Computed values

According to transition-state theory on optB88-vdW//r²SCAN+rVV10, the reaction C2H3O2* → C2H3O* + O* at a full inhibitor layer of acetic acid (bound by AcOH → C2H3O2* + ½ H2; 5.6 per nm²) on TiN (100), bare (supercell area of 1.78 nm²) (remark: r2SCAN+rVV10 missed its lab check on layers' densities and losses; faster ways of decomposing weren't searched; the product can fall back, so it assumes a further step that takes 1 s; the products may lie far above their lowest places; with estimated vibrations) has a log10 of the net rate per site in s⁻¹ at 150 °C, for this reaction in the absence of competing ones of -22.1, a log10 of the net rate per site in s⁻¹ at 250 °C, for this reaction in the absence of competing ones of -17.9, a log10 of the net rate per site in s⁻¹ at 350 °C, for this reaction in the absence of competing ones of -15.0 and a log10 of the net rate per site in s⁻¹ at 450 °C, for this reaction in the absence of competing ones of -13.0.